DFT results

Calculations on the decomposition of surface-bound CH2C to surface-bound CHC and H on Ir(111) with 7.8 coadsorbed O atoms per nm² (1.03 nm² cell) with harmonic transition-state theory on optB88-vdW//rev-vdW-DF2 (remark: the same calculation in rev-vdW-DF2 missed its lab check on clean surfaces' barriers) yield a 200 °C forward rate constant, log10(k/s⁻¹) of -5.9, a 300 °C forward rate constant, log10(k/s⁻¹) of -2.4, a 400 °C forward rate constant, log10(k/s⁻¹) of 0.0 and a log₁₀(k_−1/s⁻¹), reverse step, per site with θ = 1 for each reacting adsorbate, T = 300 °C of 7.7.
With RPBE//rev-vdW-DF2, we obtain for the conversion of adsorbed CH3N(CH)CH2 and adsorbed oxygen into adsorbed CH3N(CH)CH and adsorbed OH on Mo(110) an E_act vs. separately adsorbed reactants of 1.45 eV.
With r2SCAN+rVV10, we obtain for In_2 cluster adsorbed on Cu(111) (lowest flat-lying form) a d_min(In-In) in the cluster of 3.20 angstrom, a min. distance to a surface copper atom of 2.64 angstrom, a cluster charge by Bader (QTAIM) partitioning of 0.63 e, a cluster net spin magnetic moment from Hirshfeld analysis of 0.0 μB and an adhesion energy relative to the free cluster frozen in its supported geometry (positive = bound) of 4.47 eV.
With transition-state theory on rev-vdW-DF2//r2SCAN+rVV10, we obtain for bis(ethylcyclopentadienyl)ruthenium adsorbed on a full inhibitor layer of aniline (bound by aniline + OH* → C6H6N* + H2O; 3.6 per nm²) on wurtzite-structure (B4) CoO(0001) with 5.7 bridging OH per nm², standing in for the native oxide of cobalt (1.40 nm² cell, gas at 10 Pa) (remark: not checked against measurements; this method nearly closes the oxide's gap; with estimated vibrations) a log10(θ) at adsorption-desorption equilibrium for the intact molecule, 250 °C, reactions ignored of -9.3.
With HSE06-D3(BJ)//r2SCAN+rVV10 with a CCSD(T) cluster correction, we obtain for the etch step (*Ge)(*Si)SiF2 + HF(g) → (*Ge)SiF3 + *SiH (HF breaking the Si-Si back bond; once the site has reacted with 1 F2) on Si0.5Ge0.5(100)-(2×1), with one F on each dimer atom (at the Si that starts bonded to F at 1.59, F at 1.59, Si at 2.34 and Ge at 2.38 Å, whose 2.34 Å bond breaks, 1.22 nm² cell) (remark: not checked against measurements; one random arrangement of the alloy) an energy of adsorption before reaction (negative = favourable) of -0.37 eV and a relative energy of the product (separated reactants = 0) of -1.25 eV.
Calculations on the H-Ta pair (H_i–Ta_Hf) in monoclinic hafnium oxide in P21/c, no. 14 (charge 0, C1 symmetry, atom: the defect's H, with 1 Ta, 2 O and 1 Hf as neighbours) with r2SCAN yield a highest single-atom vibrational wavenumber with all other atoms frozen of 1928 cm^-1, an Einstein wavenumber along the intermediate principal axis (all other atoms fixed) of 1257 cm^-1 and an Einstein wavenumber along the softest principal axis (all other atoms fixed) of 977 cm^-1.
With HSE06, we obtain for an O vacancy (charge +1; the missing O was bonded to 1 In and 2 Zn; nearest metals Zn at 1.7 Å, In at 2.2 Å, Zn at 2.3 Å, Zn at 3.7 Å and In at 4.0 Å) in amorphous InGaZnO4 of low density (5.24 g/cm³) (remark: not checked against measurements; a learned potential made the glass) a relative energy referenced to the average of the two adjacent charge states (if positive, not stable at any Fermi level) of 1.44 eV.
With r2SCAN+rVV10, we obtain for wurtzite GaN containing 8.33 at.% boron relative to total cations ((0001) film at +2% biaxial strain, one quasi-random Ga44B4N48 cell, lowest unconstrained path found for polarization reversal in 48 formula units) (remark: not checked against measurements) a barrier height for polarization switching of 106.3 meV per formula unit.